Computed values

Formula  Space group  Functional  Result
C14H16N2  P21/c  r2SCAN+rVV10  hole mass (at 15° from [101]) 5.0 m_e; hole mass (along b) 19 m_e; hole mass (at 25° from [10−1]) 48 m_e
K2Li2ZrO4  C2/m  DFT (r2SCAN)  hole mass (at 4° from a) 1.9 m_e; hole mass (along b) 4.9 m_e; hole mass (at 4° from the normal to the ab plane) 14 m_e
GaTiSnCl6 (gallium titanium tin chloride)  C2  r2SCAN+U+rVV10  hole mass (at 21° from [101]) 1.6 m_e; hole mass (along b) 2.0 m_e; hole mass (at 10° from [10−1]) 3.8 m_e
ordered Sc0.25Ga0.75N  Cm  DFT (r2SCAN)  hole mass (along b) 1.4 m_e; hole mass (at 2° from a) 1.5 m_e; hole mass (at 2° from the normal to the ab plane) 3.8 m_e